Computed values

ZrTiSi4(110) surface (F222, no. 22), 4.3 Å slab by PBE (remark: doubtful: the cells may differ in a second way, such as a distortion that only some of them made, so their differences needn't come from the stated change) -> work function 3.7 eV
Pt2Al3(10-10) surface (P-3m1, no. 164), 10.9 Å slab by r2SCAN+D3(BJ)-ATM -> work function 4.8 eV
ZrTi4N5(001) surface (Immm, no. 71), 22.7 Å slab by optB88-vdW -> work function 3.4 eV
Bi3Se4 (R-3m, no. 166), sheet, 2-layer by PBE+D4 -> work function 4.8 eV
TaMoN2(10-10) surface (P-3m1, no. 164), 7.5 Å slab by PBE -> work function 4.4 eV
Pd6GeSi2 (P-62m), (10-10) surface, 11.3 Å film by r2SCAN (remark: doubtful) -> work function 4.7 eV
WC-type tungsten mononitride(11-20) surface, 5.7 Å slab by PBE -> work function 4.4 eV [lab value: WN (phase not stated): work function = 5 eV]
Mg3Au, (0001) film, thickness: approx. 13 Å by PBE -> work function 3.3 eV
Zr2NbN3(10-10) surface (P-3m1, no. 164), 5.6 Å slab by PBE -> work function 3.7 eV
NiBi2(001) surface (C2/m, no. 12), 21.8 Å slab by LDA -> work function 4.2 eV
tetragonal BaNi2As2(100) surface (I4/mmm, no. 139), 4.2 Å slab by PBE -> work function 4.4 eV
WGeSi(001) surface (Cmcm, no. 63), 11.6 Å slab by r2SCAN+rVV10 -> work function 4.4 eV
GeGaSbTe4, sheet by PBE (remark: doubtful) -> work function 4.8 eV
Ba2InBi (Amm2), (010) surface, 8.0 Å film by PBE -> work function 2.9 eV
NbW(100) surface (Cmmm, no. 65), 9.6 Å slab by PBE -> work function 3.9 eV
LaH2, (111) film, about 10 Å thick, with I for the outermost H by PBEsol -> work function 4.2 eV